We ran r²SCAN on CoSi (cobalt silicide) (P2_13) (remark: not checked against measurements) and found that its bulk ballistic G/A along [1-10] (T = 300 K) is 0.0659 ×10¹⁵ S/m².
When a single Cu adatom on one layer of pseudomorphic Co on Cu(100) is calculated with GGA-PBEsol (remark: the added element's arrangement is assumed), the adatom–surface-atom exchange energy is -0.250 eV.
When the gas-phase reaction ZnEt2(CO) → ZnEt2 + CO is calculated with ωB97M(2)//PBE0-D3(BJ) (remark: not checked against measurements; a ligand is only loosely held), the bond dissociation energy at 298 K (as an enthalpy) is 5.5 kJ/mol.
When perovskite SrTiO3 with 1 La and 1 Li both substituting for Sr per 8 formula units (lowest arrangement found, stress-free, space group Amm2, pseudocubic axes a ≤ b ≤ c) is calculated with LDA (remark: the same calculation in PBEsol on the r2SCAN+rVV10 structure missed its lab check), the ε∞ along a is 6.14, the ε∞ along b is 6.03 and the high-frequency dielectric constant along c is 6.03.
We ran r²SCAN on an In atom (bonded to 5 O; 2.36 Å from the defect) at an O vacancy holding one H (charge +1; as H on metal; the missing O was bonded to 2 In and 1 Ga; nearest metals Ga at 1.8 Å, In at 2.3 Å, In at 2.4 Å, Ga at 3.3 Å and Zn at 3.4 Å) in amorphous InGaZnO4 of low density (4.75 g/cm³) (remark: such values missed their lab check, which had only other elements; a learned potential made the glass) and found that its C_Q(¹¹⁵In) is -212 MHz and its asymmetry parameter of the nuclear quadrupole interaction is 0.45.
We ran HSE06 ΔSCF on a Si atom (bonded to 5 O at 1.65 to 1.84 Å; 1.8 Å from the defect's centre; 2.3 Å into the amorphous SiO2 from the interface) at an O dangling bond (backed by one Si) (charge -1; 2.6 Å into the amorphous SiO2 from the interface) in a stack of SiO2/Si(001) (model 2) (remark: atoms' shifts narrowly missed their lab check; one small model of the interface; the frozen core made Si's shifts 12% too large in test molecules; includes this model's interface dipole) and found that its Si 2p XPS chemical shift from the mean binding energy inside the defect-free silicon is 2.63 eV.
When the Al(Zn) defect in wurtzite ZnO (+1 charge state, 1 × 10²⁰ defects per cm³, excluding scattering by free carriers, isotropic average) is calculated with PBEsol (partly with r2SCAN force constants) + T-matrix and Boltzmann transport (remark: the same calculation in r2SCAN missed its lab check on dopants that give free carriers), the lattice thermal conductivity κL at room temperature in the mass-only approximation for defect scattering is 42.9 W/m·K.
We ran DD-r2SCAN on the N(O)-Ti(Ga) complex in beta-Ga2O3 (C2/m) (lowest-energy configuration for each charge state) (remark: not checked against measurements) and found that its algebraically smallest eigenvalue of Pij, the elastic dipole tensor, in the 0 charge state (positive if the crystal expands) is 2.3 eV, its intermediate principal elastic dipole component, charge 0 (sign convention: positive = expansive) is 3.6 eV and its largest principal value of the elastic dipole tensor in charge state 0 (positive for lattice expansion) is 3.7 eV.
We ran rev-vdW-DF2 on B2 on Al-terminated Al3Ti(110) (remark: this method missed its lab check) and found that its formation energy referenced to gas-phase BH3 and H2 is -1.43 eV.
We ran PBE0-D3(BJ)/SMD//B3LYP-D4 with no outer waters on the aqueous conversion of [Zn(C2H4NO2)2(H2O)2] (octahedral, singlet, ligand bound by 2 amine N and 2 carboxyl O) to [Zn(C2H4NO2)2(H2O)] (trigonal bipyramidal, singlet, ligand bound by 2 amine N and 2 carboxyl O) (balanced by liquid water; ligand, in any protonation state: glycinate) (remark: not checked against measurements) and found that its standard Gibbs free energy change at 25 °C is -6.6 kJ/mol.
When the gas-phase reaction Ti(C5Me5)(OMe)3 + H2O → Ti(OH)(OMe)3 + C5Me5H is calculated with ωB97M(2)//PBE0-D3(BJ) (remark: not checked against measurements; the barrier from the reactants' complex may be much higher), the single-step enthalpy of the transition state relative to separated reactants at 298 K is 120.0 kJ/mol.
When the gas-phase ion-pair formation e⁻ + InBrI → InBr⁺ + I⁻ + e⁻ is calculated with B2GP-PLYP-D3(BJ)//ωB97X-D3(BJ) (remark: not checked against measurements), the minimum energy thermochemically required for the reaction at 0 K is 7.21 eV.
We ran r2SCAN+rVV10 on TaF5 on α-cristobalite SiO2(101) with 2.4 trimethylsiloxy and 2.4 OH groups per nm² (coverage 0.61 × 10¹⁴ cm⁻², molecular state) (remark: distant slab atoms move, so it may depend on the cell's size; one of several forms of this termination) and found that its substrate deformation energy E_def,sub is 0.47 eV, its energy cost of distorting the adsorbate from its free geometry to its adsorbed geometry is 0.42 eV, its interaction energy of adsorbate and substrate frozen in their adsorbed geometries is -2.10 eV, its nonlocal vdW term of the adsorption energy is -0.44 eV, its adsorption ΔZPE is 0.02 eV and its highest-frequency harmonic mode of the adsorbate is 735 cm-1.
When the ligand transfer O* + SOCl2 → O-SOCl* + Cl*, which hands Cl to a top Mo atom (originally bonded to 6 O) on MoO3(010) (α phase, bare surface) (surface area of 1.29 nm² per cell) is calculated with ωB97M-V//r2SCAN+rVV10 (remark: not checked against measurements; the slab may be too thin), the pre-reaction adsorption energy, negative for a bound state is -0.29 eV and the ΔE_rxn (separated reactants → product) is 1.57 eV.
When random vacancies on the Si sublattice of Ni2Si (nickel silicide) (Pnma) (c = 6.2/100 per lattice site, or 19% relative to Si sites only) is calculated with r2SCAN on PBEsol geometries, the g(EF), electronic density of states per atom at the Fermi level is 0.49 states/(eV atom).
When gaseous HfCl2(NEt2)⁻ (anion of: dichloro(diethylamido)hafnium) is calculated with ωB97M-V//ωB97X-D3(BJ), the lowest-energy spin multiplicity is 1.
When the gas-phase dissociation SnMe(OH)2 → SnMe(OH) + OH is calculated with CCSD(T)//ωB97X-D3(BJ) (remark: not checked against measurements), the ΔE_diss(0 K) is 2.41 eV.
We ran rev-vdW-DF2 on CH2CHCHCH2* → CH2CHCCH2* + H* on Ir(111) and found that its C-H separation at the saddle point for the dissociating bond is 1.44 Å, its magnitude of the imaginary frequency at the transition state in the rigid-slab approximation is 644 cm-1, its net QTAIM charge on the adsorbate in the transition state is -0.21 e and its ZPE correction to Ea,fwd is -0.15 eV.
When acetic acid adsorbed on Si(100)-(2×1), with one NH2 and one H on each dimer, and every NH2 on the same side of the row (coverage 0.85 per nm², intact) is calculated with r2SCAN+rVV10 (remark: at best metastable, as a reacted form is lower in r2SCAN+rVV10), the minimum H-bond length, adsorbate O-H···N (H···acceptor distance) is 1.67 Å, the largest change in O–H bond distance upon adsorption is 0.051 Å, the largest change in C–O bond distance upon adsorption is -0.030 Å and the largest change in C–H bond distance upon adsorption is 0.008 Å.
When the gas-phase protolysis Zn(CH3)2 + HCl → Zn(CH3)Cl + CH4 is calculated with transition-state theory with Eckart tunneling on ωB97M-V//ωB97X-D3(BJ) (remark: this method missed its lab check on rates), the decadic logarithm of the reaction rate constant in cm³ per molecule per second at 100 °C in the high-pressure limit is -17.3, the decadic logarithm of the reaction rate constant in cm³ per molecule per second at 200 °C in the high-pressure limit is -16.3, the decadic logarithm of the reaction rate constant in cm³ per molecule per second at 300 °C in the high-pressure limit is -15.5 and the decadic logarithm of the reaction rate constant in cm³ per molecule per second at 400 °C in the high-pressure limit is -15.0.
When random vacancies on the Au sublattice of intermetallic AuAl2 (Fm-3m) (17% of Au sites, equivalent to 5.8 per 100 total lattice sites, no thermal vibrations, isotropic average) is calculated with PBEsol + Kubo-Greenwood (remark: not checked against measurements; spin-orbit coupling, which is left out, would probably raise it; many defects may have changed form on relaxing), the residual resistivity ρ0 is 24.7 μΩ·cm and the residual resistivity per unit defect concentration is 4.3 μΩ cm per % of sites.
When the gas-phase reaction Ge(NHtBu)4 → Ge(NH2)(NHtBu)3 + Me2C=CH2 is calculated with ωB97M(2)//PBE0-D3(BJ) (remark: not checked against measurements), the reaction enthalpy at 298 K is 60.4 kJ/mol.
We ran HSE on a Si dangling bond backed by two C and one N near the nitrided SiO2/4H-SiC(11-20) interface (0.6 Å into the 4H-SiC from interface 2, total charge 0, reaction: Si-H → bare Si + H in a nearby bond) (remark: one path at one site in one model; the bonds that change differ from those named; this method missed its lab check) and found that its forward activation energy is 3.20 eV, its barrier height for the reverse reaction is 0.50 eV and its total-energy change from initial to final state is 2.70 eV.
We ran RPBE on rescaled PBEsol geometries on a free-standing 0.23 nm thick (111) film of Pt (Fm-3m) (1 atomic layer) (remark: this method missed its lab check on elements' work functions) and found that its WF is 6.47 eV.
We ran rev-vdW-DF2 on the reaction SiCl2CH2CHCH2* → SiClCH2CHCH2* + Cl* on Si-terminated NiSi2(111) and found that its Si-Cl separation at the saddle point for the dissociating bond is 2.43 Å, its magnitude of the imaginary frequency at the transition state in the rigid-slab approximation is 54 cm-1, its net QTAIM charge on the adsorbate in the transition state is -1.48 e and its ZPE correction to Ea,fwd is -0.03 eV.
When thermal ALD of rhodium on Rh(111) with [RhCl(CO)2]2 as the precursor and HCHO as the co-reactant (doses: 10 Pa for 2 s then 100 Pa for 10 s, with 5 s purges) is calculated with a mean-field microkinetic model on r2SCAN+rVV10//rev-vdW-DF2 (worse than guessing on published processes) (remark: this model missed its lab check; the model has no sink for the precursor's carbon, so any that stays limits growth; the slab's lower magnetic state isn't used; unlimited, CVD-like growth from an endless supply of gas), the net growth per cycle (GPC) of Rh at 400 °C is 23 atoms/nm².
When RuOF3 adsorbed on Ru(0001) is calculated with r2SCAN+rVV10//rev-vdW-DF2 (remark: the same calculation in rev-vdW-DF2 missed its lab check), the E_ads (negative if bound) is -5.13 eV and the formation energy ΔEf with respect to solid ruthenium and gaseous HF, H2O and H2 is -0.41 eV.
We ran DD-PBE0 on HSE06 geometries on N on C's site next to O on C's site in 4H-SiC (P63mc) (4H polytype, charge 0, spin 1/2, on the hexagonal site of C and the quasi-cubic site of C, about Cs symmetry, nucleus: Si with 2 C at 1.87 Å and 1 Si at 2.47 Å, with the most spin) (remark: this charge is never the stable one) and found that its spin-up minus spin-down electron count in the atom's Voronoi cell is 0.456 electrons.
We ran HSE on Pt5ZnAs (platinum zinc arsenide) (P4/mmm) (crystal structure from r2SCAN) and found that its resistivity–mean free path product for transport along a, constant-λ approximation is 15.1 ×10⁻¹⁶ Ω m², its ρλ along the c axis at constant λ is 16.6 ×10⁻¹⁶ Ω m² and its resistivity-mean free path product ρλ in the constant-λ approximation (from the orientationally averaged conductivity) is 15.5 ×10⁻¹⁶ Ω m².
When TaNF adsorbed on N-terminated ε-TaN(10-11) is calculated with optB88-vdW//rev-vdW-DF2 (remark: the same calculation in rev-vdW-DF2 missed its lab check), the formation energy ΔEf with respect to solid tantalum and gaseous HF, NH3 and H2 is -3.30 eV.
When the SiH2(GeH3)-H + HO2⁻ reaction (Si-H oxidation in water, cluster model of SiGe) (stepwise oxidation mechanism, 3 additional explicit waters, etchant concentration 1 mol/L) is calculated with DLPNO-CCSD(T)/CBS//B3LYP-D4 plus ωB97M-V/SMD solvation (remark: this method missed its lab check; the change with temperature is unreliable), the log10 of the Eyring rate constant per bond (s⁻¹) at 80 °C and 1 M etchant is 1.3.
We ran HSE on Cr on Hf's site in HfZrO4 (Cmmm) (remark: less sure for a partly filled d or f shell; the host's gap may be too narrow; this method missed its lab check) and found that its (-/2-) thermodynamic transition level above the valence band edge is 4.38 eV and its (-/2-) thermodynamic transition level below the conduction band edge is 0.94 eV.